First-principles data

bare Ru(0001), surface Ru atom (bonded to 9 Ru, and to Ga of the adsorbate; level with the adsorbate-free surface's top heavy atom; one of 3 alike) beside reacted GaEt3 (split into C2H5Ga (on Ru) and 2 × C2H5 (on Ru)), coverage 0.99 per nm²
functional: r2SCAN ΔSCF on r2SCAN+rVV10 geometries
remark: its lab check passed, but had no case like this; other products may be lower
core-level Ru 3d5/2 binding energy (from the Fermi level, calibrated to one measured line): 279.61 eV
core-level Ru 3d5/2 binding-energy shift (relative to the substrate's own line): -0.39 eV
initial-state part of the Ru 3d5/2 shift (relative to the substrate's own line): -0.35 eV
final-state (screening) part of the Ru 3d5/2 shift (relative to the substrate's own line): -0.04 eV

CoCl2* + Si* -> CoCl* + SiCl* step on the Si-terminated CoSi2(111) slab
functional: optB88-vdW//rev-vdW-DF2
remark: this method puts whole depositions too far uphill
reaction energy (each species adsorbed separately): -0.29 eV

amorphous SiO2 with 4.1×10¹⁴ OH/cm², reaction O-[C5H15N2Si]* + MoO2Cl2 → O-MoOCl2(O[C5H15N2Si])* at a full inhibitor layer of tris(dimethylamino)(methyl)silane (bound by SiMe(NMe2)3 + H* → SiC5H15N2* + C2H7N; 1.4 per nm²), lateral cell area 1.45 nm², under 10 Pa of gas
functional: transition-state theory on r2SCAN+rVV10
remark: not checked against measurements; a higher saddle may lie on the way; an unconfirmed saddle; one patch of a glass that a learned potential made; other bonds change too; the product can fall back, so it assumes a further step that takes 1 s; the slab has a lower form; with estimated vibrations
log10 of the net rate per site in s⁻¹, ignoring competing reactions (250 °C): -4.9
log10 of the net rate per site in s⁻¹, ignoring competing reactions (400 °C): -7.1
log10 of the net rate per site in s⁻¹, ignoring competing reactions (550 °C): -8.4

IGZO (InGaZnO4) (P2/m), platinum replacing gallium (Pt_Ga), ordered-cation model, N↑ − N↓ equivalent to 0 μB at q = +1 and 1 μB at q = 0
functional: hybrid DFT (HSE06)
mass-weighted displacement ΔQ between the charge states (+1/0): 2.21 amu^½ Å
largest displacement of an atom between the charge states (+1/0): 0.22 Å

polar orthorhombic (Pca21) Hf0.5Zr0.5O2 with Mg on 3.12% of the cation sites and compensating vacancies on 1.56% of the O sites, (001) film at -3% biaxial strain, one quasi-random Zr16Hf15MgO63 cell, lowest unconstrained path found for polarization reversal in 32 formula units
functional: DFT (r2SCAN)
remark: not checked against measurements; the path passes a structure below both polar states
switching barrier: 26.5 meV per formula unit

the gas-phase dissociative ionization e⁻ + SiH3(SMe) → SiH3⁺ + SMe + 2 e⁻
functional: B2GP-PLYP-D3(BJ)//ωB97X-D3(BJ)
remark: not checked against measurements
thermochemical threshold energy at 0 K: 11.54 eV

initially bare TiN(100), then modified (added F: 1.4 per nm²), recoil ejection of F from the surface, kick along the outward normal to the F atom, which has 1 F-Ti bond to the surface and is outermost, 0.71 nm² cell at 0 K, one trajectory after a recoil of 6.416 eV
functional: r2SCAN molecular dynamics
remark: the fragment may still share charge with the slab where its flight was stopped
magnetic moment within the F's atomic spheres (at 6.9 fs): 0.00 μB
magnetic moment within the F's atomic spheres (at 14.78 fs): 0.00 μB
magnetic moment within the F's atomic spheres (at 22.28 fs): 0.00 μB
magnetic moment within the F's atomic spheres (at 32.41 fs): 0.19 μB
magnetic moment within the F's atomic spheres (at 43.48 fs): 0.28 μB

H-covered Ge0.875Sn0.125(001) 2×1 surface, epitaxially strained by −1.9% to match Ge, reaction H* + H* → H2(g) (recombinative desorption) at the two atoms of one dimer (Ge-H and Ge-H), 2.56 nm² slab cell
functional: r2SCAN+rVV10
remark: one random arrangement of the alloy
zero-point correction to the activation barrier: -0.12 eV
zero-point correction to the reaction energy (to the separated products): -0.13 eV